Calculated properties

BaCaAsI (R3m); r2SCAN+rVV10; formation energy -1.7 eV/atom